Simulation summary

crystal  symmetry  system  method  result
ZrTiSi₄  Amm2, orthorhombic  P = 12 GPa  DFT-r2SCAN  calculated VBM–CBM gap 0.00 eV
ZnSiN₂  R3m, rhombohedral  (0001) biaxial strain, ε∥ = +1.6%, ε⊥ = 0  HSE06@PBE  calculated direct band gap 2.001 eV
Pb₂TiSnO₆  I4mm, tetragonal  (001) biaxial strain, ε∥ = +1.6%, ε⊥ = 0  DFT-r2SCAN  average nearest-neighbour interatomic distance 2.097 Å; shortest bond length from O to its first coordination sphere 1.881 Å; maximum first-shell bond length around oxygen 2.085 Å
In₂Ga₃Sb₅  I-4m2, tetragonal  (001) plane strained biaxially by +2.4%  DFT-PBEsol  relative change in the (001) interplanar spacing -2.473 %